Calculated properties

bare Ru(0001) slab, reaction Ru(acac)2(CO)2 → Ru(acac)2(CO)* + CO* (Ru(acac)2(CO)2 = bis(acetylacetonato)dicarbonylruthenium) at a full inhibitor layer of acetylacetone (enol) (bound by Hacac → C5H7O2* + ½ H2; 2.5 per nm²), less one molecule per cell,, 1.57 nm² periodic slab model
functional: r2SCAN+rVV10
reacting Ru-C distance at the transition state (shorter of two): 1.96 Å
reacting Ru-C distance at the transition state (longer of two): 2.69 Å
reacting Ru-Ru distance at the transition state: 2.96 Å